amorphous Ge15S85 / hybrid DFT (HSE06) (remark: a learned potential made the glass) / computed gap without tail states: 3.26 eV
amorphous As20S80 / hybrid DFT (HSE06) (remark: a learned potential made the glass) / computed gap without tail states: 2.85 eV